free-standing Hf$_{0.5}$Zr$_{0.5}$O$_{2}$ slab (parent phase: tetragonal P42/nmc, orientation: (112), cation layers: 8), hkl relative to a 3.6 Å × 3.6 Å × 5.2 Å cell, alternating Hf and Zr cation planes, each surface covered with 3 HCl per 37 Å² cell / r2SCAN+rVV10 (remark: not checked against measurements; it may have no barrier to the lower form; only metastable) / surface energy (mean of both faces, relative to the crystal and free HCl at 0 K) -0.23 J/m2 / energy relative to the bulk monoclinic (P21/c) phase and free HCl at 0 K 30.5 meV per cation / energy above the lowest structure found for this film 84 meV per cation
unsupported (100) nanosheet comprising 8 cationic layers of m-HfO$_{2}$ (P21/c), unpassivated / LDA on r2SCAN+rVV10 geometries (remark: not checked against measurements) / surface energy (mean of both faces) 2.03 J/m2 / energy relative to the bulk monoclinic (P21/c) phase 431.7 meV per cation / magnitude of the difference between its faces' vacuum levels 0.00 eV
a free-standing (112) film of 8 cation layers cut from tetragonal (P42/nmc) ZrO2, indexed on a 3.6 × 3.6 × 5.2 Å cell, with 1 H2O taken up on each face per 37 Å² cell / LDA on r2SCAN+rVV10 geometries (remark: the same calculation in r2SCAN+rVV10 missed its lab check; it may have no barrier to the lower form; only metastable) / surface energy (mean of both faces, relative to the crystal and free H2O at 0 K) 0.77 J/m2 / energy change from the bare film (per H2O taken up, negative if favorable) -2.377 eV